Calculated properties

crystal; space group; system; method; remark; formation enthalpy [eV]
Mg3HgS4; Cmmm; neutral S vacancy (next to 1 Hg and 5 Mg), 32-atom cell, from the pure elements; DFT (PBEsol); -; 1.61
Ti4HfS10; P-3m1, No. 164; neutral Ti vacancy (VTi) (site 1 of 2), 45-site supercell, all Δμ = 0 relative to the elemental phases; rVV10; -; 5.60
Al2Ga2NP3; P1, No. 1; neutral Ga vacancy (VGa) (next to 1 N), 32-site supercell, all Δμ = 0 relative to the elemental phases; LAK; doubtful: it includes the strain energy of another functional's geometry; 3.58
Cu6Pt; R-3, No. 148; neutral Cu vacancy (VCu), Cu-rich environment, 28 atoms per supercell; DFT (PBEsol); -; 1.26
Mg2MnGaN4; Pmn21; neutral N vacancy (site 3 of 3), 32-atom cell, from the pure elements; DFT (PBEsol); -; 1.95
IrRuLaP2; P4/nmm, No. 129; neutral interstitial H (H_i), 30-site supercell, all Δμ = 0 relative to the elemental phases; DFT (PBEsol); -; 0.34
α-OsP4; -; neutral P vacancy (VP) (next to 2 Os and 2 P), P-rich environment, 30 atoms per supercell; DFT (PBEsol); -; 3.55
Sc10As3Se3; P31m; neutral Sc vacancy (15-fold site), 48-atom cell, from the pure elements; DFT (PBEsol); -; 1.98
IrCuK2H6; P-3m1, No. 164; neutral Ir vacancy (VIr), 60-site supercell, all Δμ = 0 relative to the elemental phases; HSE06 hybrid DFT; doubtful: it includes the strain energy of another functional's geometry; 7.16
Al2Zr8C3N3; P-3m1, No. 164; neutral Al vacancy (VAl), 48-site supercell, all Δμ = 0 relative to the elemental phases; r2SCAN meta-GGA; -; 2.96
In6Pd; P4/mmm, No. 123; neutral In vacancy (VIn) (site 2 of 3), Pd-rich environment, 28 atoms per supercell; r²SCAN+SOC; doubtful; 0.16
Pd9Zr2Y; P4/mmm, No. 123; neutral Zr-on-Pd antisite defect (ZrPd) (site 1 of 4), 24-site supercell, all Δμ = 0 relative to the elemental phases; PET-MAD-S 1.6 (machine-learned potential); -; 2.87
Al8Ir4V3; Pm-3m, No. 221; neutral interstitial Al (Al_i), 30-site supercell, all Δμ = 0 relative to the elemental phases; MS-PBEl; doubtful: it includes the strain energy of another functional's geometry; 0.05
Mg4Rh2PtAu; R-3m; neutral Pt vacancy, 32-atom cell, from the pure elements; PET-OMat-S (machine-learned potential); -; 2.12
TaZr2Ba3O9; P-3m1, No. 164; neutral O vacancy (VO) (next to 2 Zr), 30-site supercell, all Δμ = 0 relative to the elemental phases; HSE06 hybrid DFT; doubtful: it includes the strain energy of another functional's geometry; 6.75
CdZn3STe3; Pm; neutral S vacancy (next to 2 Cd and 2 Zn), 32-atom cell, from the pure elements; HSE06 hybrid DFT; doubtful: it includes the strain energy of another functional's geometry; 3.36
Au3Yb5; I4/mcm, No. 140; neutral Au-on-Yb antisite defect (AuYb) (4-fold site), Yb-rich environment, 32 atoms per supercell; r2SCAN meta-GGA; -; 1.92
Ni4PtCo2Fe; Pmmm, No. 47; neutral Ni vacancy (VNi) (next to 4 Co, 4 Fe and 4 Ni), 32-site supercell, all Δμ = 0 relative to the elemental phases; DFT (PBEsol); -; 2.19
Al2AgZr2; P4/mbm, No. 127; neutral Ag-on-Zr antisite defect (AgZr), 40-site supercell, all Δμ = 0 relative to the elemental phases; DFT-LDA; doubtful: it includes the strain energy of another functional's geometry; 1.66
BeRbF3; P2_12_12_1, No. 19; neutral F vacancy (VF) (site 3 of 3), 40-site supercell, all Δμ = 0 relative to the elemental phases; r²SCAN+rVV10; -; 7.13
MgPt2Si2; C2/m; neutral C interstitial, 30-atom cell, from the pure elements; r²SCAN+SOC; doubtful: it includes the strain energy of another functional's geometry; 2.52
SnPt12Y3; P4/mmm, No. 123; neutral interstitial Sn (Sn_i), 32-site supercell, all Δμ = 0 relative to the elemental phases; HSE06 hybrid DFT; doubtful: it includes the strain energy of another functional's geometry; 2.12
LaBSiO5; P3_1, No. 144; neutral interstitial Si (Si_i), 24-site supercell, all Δμ = 0 relative to the elemental phases; HSE06 hybrid DFT; -; 5.49
RhNb2S6; -; neutral Rh vacancy (VRh) in a sheet, 45-site supercell, all Δμ = 0 relative to the elemental phases; DFT-LDA; doubtful: it includes the strain energy of another functional's geometry; 3.01